Computed values

An H atom (of a hydroxyl; nearest O at 0.973 and 2.13 Å; its O has In at 2.24 Å (which has 5 O), In at 2.28 Å (6 O), In at 2.40 Å (5 O)) at interstitial H (charge -1; as a hydroxyl; nearest metals Zn at 2.4 Å, Zn at 2.6 Å, In at 2.8 Å, In at 2.8 Å and In at 2.9 Å) in glassy InGaZnO$_{4}$ was studied in DFT-r2SCAN (remark: such values missed their lab check, which had only other elements; a learned potential made the glass; it may ionize in a larger cell; metals trap two of the electrons, and in HSE06 such forms are almost never as stable as charge +1), where its ²H quadrupole coupling constant C_Q equals 0.276 MHz and its η$_{Q}$ equals 0.04. A Br atom (bonded to Al; accepting an H bond from O; one of 2 alike) of intact adsorbed AlBr3 on α-cristobalite SiO2(101) with 4.9 single silanols per nm² (coverage 0.61 per nm²) was studied in r2SCAN+rVV10, where its bromine–aluminum bond length equals 2.28 Å, its accepted H-bond length (H···acceptor, O donor) equals 2.54 Å and its vertical distance above the highest heavy atom of the adsorbate-free surface equals 1.7 Å. Within rev-vdW-DF2//r2SCAN+rVV10, the removal of one surface atom as HfF4(g) on rearranged configuration of clean monoclinic HfO$_{2}$(001) after HF adsorption at 8.5 molecules/nm² (cell area 1.05 nm²) (remark: not checked against measurements; a rebuilt layer, which a real surface needn't reach; an upper bound) is found to have a removal energy of the most easily removed site found, with surface species providing any ligands of 4.24 eV.